DFT results

We ran rev-vdW-DF2 on tetragonal Au₄Zr in I4/m (+2% (001) biaxial strain) and found that its electronic density of states near the Fermi level (within about 0.2 eV) is 0.362 states/eV per atom, its strain energy is 3.622 meV/atom and its mean biaxial stress (tension positive) is 1.644 GPa. When monoclinic Al₂CaSiO₆ in Cc is calculated with SCAN, the computed lowest direct band-gap energy E_dir is 5.601 eV.